DFT-LDA run on hexagonal Zr3PdAu2Zn3 [#189], neutral H interstitial defect, periodic cell with 27 atoms finished: mean density of states in a window of roughly ±0.4 eV centred on E_F = 0.637 states/eV per atom
DFT (r2SCAN) run on Ba8Pd3P [R-3m], neutral Pd vacancy, 24-atom cell finished: average displacement of first-nearest-neighbor atoms away from the defect site = 0.105 Å, maximum displacement of a host atom from its unrelaxed position = 0.108 Å
BEEF-vdW run on monoclinic ordered Cu2Al0.5In0.5S3 [#8] finished: mean density of states in a window of roughly ±0.4 eV centred on E_F = 0.541 states/eV per atom
MACE-MPA-0 (machine-learned potential) run on monoclinic ordered SnS0.75Se0.25Te [#8], neutral Se-site vacancy, relative to the pure elements, supercell of 48 atoms finished: ΔE_f = 0.86 eV
hybrid DFT (HSE06) run on tetragonal SrRh2As2(101) slab [#139], 11.4-Å-thick slab (remark: doubtful: it includes the strain energy of another functional's geometry) finished: surface energy σ = 0.78 J m⁻²
DFT (r2SCAN) run on hexagonal CaPd2Ga3 [#191], Ca-site Ta, 1 of 6 replaced finished: avg. dopant–NN distance (18 neighbors) = 3.198 Å, per-atom volume change ΔV/V_0 = -3.187 %
DFT (PBEsol) run on orthorhombic Sr2CuO3 [#71], O-site P (next to 2 Cu), 1 of 15 replaced finished: ΔE_sub = 5.46 eV
optB88-vdW run on trigonal Cs3F2Cl(10-10) slab [#164], 11.4-Å-thick slab (remark: doubtful: it includes the strain energy of another functional's geometry) finished: surface energy σ = 0.47 J m⁻²